First-principles data

## AgCuAl2Se4 (space group I-42m)
r2SCAN+rVV10 results
E_form: -0.69 eV atom⁻¹

## CdIn2SnO6 (space group R3), +1.5% uniaxial strain along [1-100]
PBEsol results
V/N: 12.9 Å^3/atom